{"compound": "aluminum on the hafnium site near the interface of a-HfO2 on a-Al2O3", "system": "distance to interface 2 = 1.1 Å, in a-HfO2, O coordination number 6", "method": "TASK", "remark": "one site in one model; the glass itself may hold the carrier; includes a wider rearrangement of the stack; involves a charge at which the stack's own anions bond to each other; not converged with the cell's size; the same calculation in HSE06 missed its lab check", "ε(+1/-1) − E_VBM, a-HfO2 [eV]": 0.15}